Q: What does PET-OMat-S (machine-learned potential) give for FePdPt2Ni4 in P-4m2?
A: The volume is 12.8 Å³ per atom.